DFT results

Formula & Symmetry & Functional & Electronic density of states near the Fermi level (within about 0.2 eV) [states/eV per atom] \\
\hline
IrHfSi2 & Pmn2_1, orthorhombic & PBE & 0.402 \\